RPBE on rescaled r2SCAN geometries predicts that N bound to the Ti vacancy in titanium disilicide (TiSi2) in Cmcm, #63 (remark: not checked against measurements) has a log10 of the vacancy concentration per host atom required to trap 50% of the N at 100 °C of -13.7, a log10 of the vacancy concentration per host atom required to trap 50% of the N at 400 °C of -7.9 and a log10 of the vacancy concentration per host atom required to trap 50% of the N at 800 °C of -5.3. r²SCAN predicts that N bound to the W vacancy in ditungsten carbide (W2C) in P-31m, #162 (remark: not checked against measurements; the lowest interstitial has a host atom off its site, which may take a high barrier to reach; in the undisturbed crystal it would dissolve less, bind to vacancies more strongly and perhaps move faster) has a log10 of the vacancy concentration per host atom required to trap 50% of the N at 100 °C of -13.3, a log10 of the vacancy concentration per host atom required to trap 50% of the N at 400 °C of -7.4 and a log10 of the vacancy concentration per host atom required to trap 50% of the N at 800 °C of -4.7. r²SCAN gives N trapped at a vacancy of P in MoP in P-6m2 (remark: not checked against measurements) a log10 of the vacancy concentration per host atom required to trap 50% of the N at 100 °C of -49.0, a log10 of the vacancy concentration per host atom required to trap 50% of the N at 400 °C of -27.6 and a log10 of the vacancy concentration per host atom required to trap 50% of the N at 800 °C of -17.7.